Computed values

Q: What does GGA-PBEsol give for InSb$_{3}$Se$_{2}$Te$_{4}$ in Cm, no. 8?
A: The mean bond length between the In site and its 6 nearest neighbours is 3.007 Å.

Q: What does GGA-PBEsol give for ordered In$_{0.25}$Sc$_{0.75}$N in C2/m, no. 12?
A: The mean bond length between the In site and its 6 nearest neighbours is 2.315 Å.

Task: estimate the GGA-PBEsol result for Sc$_{6}$InN$_{7}$ in C2/m, no. 12.
Answer: mean bond length between the In site and its 6 nearest neighbours 2.306 Å

Q: What does GGA-PBEsol give for YIn$_{3}$N$_{4}$ in C2/m, no. 12?
A: The mean bond length between the In site and its 6 nearest neighbours is 2.347 Å.